First-principles data

| crystal | system | method | remark | result |
|---|---|---|---|---|
| manganese at the Σ5 (310)[001] symmetric tilt grain boundary in fcc iridium | one solute atom per 0.94 nm² | r²SCAN | not checked against measurements | energy change on moving the solute from a substitutional site in bulk Ir to its most stable site on either fracture surface -0.88 eV |
| amorphous In-Ga-Zn oxide (In:Ga:Zn = 3:2:1) | O atom (bonded to 3 Ga at 1.85 to 1.87 Å), defect-free, quenched sample 1 | r²SCAN | such values missed their lab check; a learned potential made the glass | electric quadrupole coupling constant C_Q of the O-17 nucleus 4.73 MHz; asymmetry parameter η of the electric field gradient tensor 0.22 |
| CH<sub>3</sub>/CoSi<sub>2</sub>(111) (Si-terminated) | - | optB88-vdW//rev-vdW-DF2 | the same calculation in rev-vdW-DF2 missed its lab check | adsorption energy E<sub>ads</sub> (negative = bound) -2.32 eV; energy of formation from CH<sub>4</sub>(g) and H<sub>2</sub>(g) 0.09 eV |
| the gas-phase abstraction SiH2Cl2 + CF3 → SiHCl2 + CHF3 | - | transition-state theory with Eckart tunneling on ωB97M-V//ωB97X-D3(BJ) | - | log10 of the fraction of collisions leading to reaction at 100 °C (high-pressure limit) -6.3; log10 of the fraction of collisions leading to reaction at 200 °C (high-pressure limit) -5.8; log10 of the fraction of collisions leading to reaction at 300 °C (high-pressure limit) -5.5; log10 of the fraction of collisions leading to reaction at 400 °C (high-pressure limit) -5.2 |
| gaseous Sc(SiH3)Cl2 | name: dichloro(silyl)scandium | ωB97X-D3(BJ) | - | zero point energy (ZPE) 0.712 eV; smallest harmonic wavenumber 49 cm^-1; max. harmonic vib. freq. 2208 cm^-1 |
| bare NiAl(110) | O atom (bonded to N, and to Al of the surface) of intact adsorbed N2O, coverage 1.08 per nm² | r2SCAN ΔSCF on r2SCAN+rVV10 geometries | not checked against measurements; at best metastable, as a reacted form is lower | O 1s XPS chemical shift referenced to O bonded to N in the free N<sub>2</sub>O molecule after addition of the adsorbate-free surface's work function -6.48 eV; initial-state component of the O 1s binding energy shift with respect to O bound to N in gaseous N<sub>2</sub>O, vacuum-referenced by adding the adsorbate-free surface's work function -2.05 eV; O 1s final-state shift (screening part only) vs. N-bonded O in N<sub>2</sub>O(g), after adding the adsorbate-free surface work function -4.43 eV |
| monoclinic gallium oxide | Co<sub>Ga</sub>, octahedral Ga site, neutral, 1e20 defects/cm³, axes b < c < a | HSE06 (partly with r2SCAN force constants) + T-matrix and Boltzmann transport | the same calculation in r2SCAN missed its lab check | lattice thermal conductivity along the a axis at 300 K 11.9 W m⁻¹ K⁻¹; b-axis lattice thermal conductivity κ<sub>lat</sub> at 300 K 19.1 W m⁻¹ K⁻¹; lattice thermal conductivity κ<sub>L</sub> along c* at 300 K 16.0 W m⁻¹ K⁻¹ |
| F-covered Al(111) at a coverage of 3.6 F atoms/nm², starting from the clean surface | reaction HF(g) → F(surface) + 1/2 H2(g), 0.83 nm² cell | r2SCAN+rVV10 | this method missed its lab check; a rebuilt layer, which a real surface needn't reach | mean energy of reaction for building up this coverage from zero -1.58 eV |
| c-boron nitride | La<sub>B</sub> | r2SCAN with HSE06 band edges | not converged with the cell's size; less sure for a partly filled d or f shell; the host's gap may be too narrow | (+1/0) thermodynamic transition level above the valence band edge 1.23 eV; (+1/0) thermodynamic transition level below the conduction band edge 4.56 eV |
| amorphous HfO<sub>2</sub>/amorphous InGaZnO<sub>4</sub> heterostructure | model's 4 O atoms bonded to two Hf and one Zn in the amorphous HfO2 in a stack | PBEsol on HSE06 geometries | atoms' shifts narrowly missed their lab check; one small model of the interface; the band offset between the layers probably has the wrong sign | mean initial-state O 1s BE shift vs. the mean line inside the a-InGaZnO<sub>4</sub> -0.70 eV; lowest initial-state contribution to the oxygen 1s chemical shift from the mean peak position inside the amorphous InGaZnO<sub>4</sub> -0.94 eV; highest initial-state O 1s binding energy shift with respect to the average inside the a-InGaZnO<sub>4</sub> -0.42 eV |
| F-doped amorphous In-Zn-O (one F_O, In:Zn = 1:5) | at an O site originally bonded to Zn at 1.95 Å, Zn at 1.96 Å, Zn at 1.96 Å, Zn at 2.01 Å, Fermi level at the conduction band minimum, against ½F2 and ½O2 | DD-PBE0 | a learned potential made the glass; not checked against measurements; one site in one model; includes a lasting rearrangement of the glass | E<sub>f</sub> (q = -1) 1.57 eV |
| gaseous Rh4F20 in the saturated vapor over solid Rh4F20 | molecular crystal, space group P21/c, 2 formula units per primitive cell | r2SCAN+rVV10//rev-vdW-DF2 | the same calculation in rev-vdW-DF2 missed its lab check on differences between like compounds; melting and decomposition are ignored; the crystal's vibrations may need more k-points; a free molecule has an imaginary mode; a free molecule's electronic state is unsure | molar fraction at a saturation vapour pressure of 1 Torr 1 |
| the gas-phase dissociation RuF2(OH)⁻ → RuF(OH)⁻ + F | - | ωB97M-V//ωB97X-D3(BJ) | not checked against measurements; a ground state's spin is unsure | dissociation energy at 0 K 4.16 eV |
| baddeleyite-type hafnium oxide | (C<sub>O</sub>–Zr<sub>Hf</sub>) defect complex, charge +3, at a 3-fold site of O, C1 symmetry, local vibrational mode: the 2nd highest of 2, mainly a stretch of O-C | HSE06 at r2SCAN's lattice | its lab check passed, but had no case like this | harm. freq. 1001 cm^-1 |
| amorphous Al2O3 with 7.2 OH per nm² | C atom (in C2H6ClSi; bonded to 3 H and Si; one of 2 alike) of reacted SiMe2Cl2 (split into C2H6ClSi (on O) and Cl (with no bond to the surface)), coverage 0.90 per nm² | r2SCAN+rVV10 | one small patch, and a learned potential made the glass; the surface is metastable, as it has a lower form; other products may be lower | internuclear distance of the carbon-hydrogen bond 1.09 Å; internuclear distance of the carbon-silicon bond 1.84 Å; z − z(top heavy atom of the adsorbate-free surface) 0.5 Å |
| OH-terminated α-cristobalite SiO<sub>2</sub>(101), 4.9 single SiOH/nm² | reaction O-Zr(C5H5)(NMe2)2* → O-Zr(C5H5)(NMeCH2)* + HNMe2 (hydrogen transfer between ligands; following O-H* + ZrCp(NMe2)3 → O-Zr(C5H5)(NMe2)2* + HNMe2; the grafted Zr is bonded to one O of the surface), 1.63 nm² cell | transition-state theory on HSE06-D3(BJ)//r2SCAN+rVV10 | not checked against measurements | log10(k/s⁻¹) at 100 °C -5.3; log10(k/s⁻¹) at 200 °C -1.4; log10(k/s⁻¹) at 300 °C 1.2; log10(k/s⁻¹) at 400 °C 2.9 |
| Mo(CO)2 adsorbed on Si-terminated Mo3Si(110) | - | optB88-vdW//rev-vdW-DF2 | the same calculation in rev-vdW-DF2 missed its lab check | formation energy w.r.t. Mo(s) + CH<sub>4</sub>(g) + H<sub>2</sub>O(g) + H<sub>2</sub>(g) 2.90 eV |
| O-precovered Ru(0001) (0.25 ML, hcp sites, 2×2) | C atom (bonded to 3 H and N; one of 6 alike) of intact adsorbed SiH(NMe2)3, coverage 0.99 per nm² | RPBE ΔSCF on r2SCAN+rVV10 geometries | not checked against measurements; at best metastable, as a reacted form is lower; the hole is probably overscreened in this small cell | C 1s binding energy shift with respect to C bound to 3 H and one N in gaseous tris(dimethylamino)silane after addition of the adsorbate-free substrate's work function 0.20 eV |
| a-InGaZnO<sub>4</sub> model prepared by cooling at 270 K/ps | H atom (of a hydroxyl; nearest O at 1.006 and 1.55 Å; its O has Zn at 1.99 Å (which has 4 O), In at 2.17 Å (6 O), In at 2.45 Å (6 O)) at interstitial H (charge -1; as a hydroxyl; nearest metals Ga at 2.5 Å, Zn at 2.6 Å, Zn at 2.7 Å, In at 2.7 Å and Zn at 2.8 Å) | LAK on r2SCAN geometries | such values missed their lab check, which had only other elements; a learned potential made the glass; it may ionize in a larger cell; metals trap two of the electrons, and in HSE06 such forms are almost never as stable as charge +1; includes a lasting rearrangement of the glass | ²H NMR quadrupolar coupling parameter C_Q 0.173 MHz; asymmetry parameter η of the electric field gradient tensor 0.03 |
| bare (111) face of copper | reaction [CH3O3S]* + Ru(EtCp)2 → EtCp* + [CH3O3S]Ru(EtCp) (Ru(EtCp)2 = bis(ethylcyclopentadienyl)ruthenium) at a full inhibitor layer of methanesulfonic acid (bound by MeSO3H → CH3SO3* + ½ H2; 5.4 per nm²), 1.48 nm² cell, gas at 10 Pa | transition-state theory on r2SCAN+rVV10 | not checked against measurements; a higher saddle may lie on the way; a surface atom is drawn up, over an unknown barrier; an inhibitor lifts off the surface, over an unknown barrier; from a constrained structure, not a true saddle; the reference layer relaxed to a lower form; the true top may be higher; with estimated vibrations | E<sub>a</sub>(from adsorbed state, 250 °C) in the Arrhenius rate law 4.02 eV; lg(A/s⁻¹) for the forward reaction of the adsorbed reactant, T = 250 °C 13.9; log10 of the rate constant from the adsorbed state in s⁻¹ at 250 °C -24.9; log10 of the reaction probability at 250 °C -37.8 |
| Si(100)-(2×1), with one H on each dimer atom | reaction Si-H* + aniline → Si-NHPh* + H2, 1.18 nm² cell | rev-vdW-DF2//r2SCAN+rVV10 | not checked against measurements | reaction energy with the products still adsorbed, referenced to the separated reactants -0.42 eV; reaction energy to the fully separated products, referenced to the separated reactants -0.35 eV; desorption energy E<sub>des</sub> of the gas-phase product 0.07 eV |
| single W atom on freestanding pristine monolayer 1T-HfSe<sub>2</sub> | where it lands | r2SCAN+rVV10 | - | Bader charge of W 0.44 e; Hirshfeld magnetic moment of W 0.00 μ_B; N↑ − N↓ 0 μ_B; nearest-neighbor W–Se distance 2.42 Å; nearest-neighbor W–Hf distance 2.89 Å |
| an O vacancy near the interface of amorphous HfO2 on amorphous InGa3Zn2O8 | 0.9 Å into the amorphous HfO2 from interface 2, total charge +2, reaction: H in the O vacancy + H on a nearby anion → the vacancy + H2 | r2SCAN + transition-state theory with a kT/h prefactor | one path at one site in one model; not checked against measurements | base-10 logarithm of the zero-point-corrected forward rate in s⁻¹ at 125 °C -4.2; base-10 logarithm of the zero-point-corrected forward rate in s⁻¹ at 400 °C 3.0; log10 k<sub>r</sub> (s⁻¹, ZPE-corrected, T = 125 °C) 8.5; log10 k<sub>r</sub> (s⁻¹, ZPE-corrected, T = 400 °C) 10.5 |
| As dangling bond backed by one As atom, one Ga atom and one In atom near the Al<sub>2</sub>O<sub>3</sub> interface with the As-terminated (001) face of In<sub>0.5</sub>Ga<sub>0.5</sub>As | 1.4 Å into the In0.5Ga0.5As from interface 2, the lower As-terminated (001) face of In0.5Ga0.5As against Al2O3, total charge 0, reaction: among the atoms of As• + HF, a step that breaks As-H and forms As-H | r2SCAN+rVV10 + transition-state theory with a kT/h prefactor | one path at one site in one model; a more direct path may be much lower; more than one step, with one saddle converged; not checked against measurements | base-10 logarithm of the zero-point-corrected forward rate in s⁻¹ at 125 °C -10.4; base-10 logarithm of the zero-point-corrected forward rate in s⁻¹ at 400 °C -0.6 |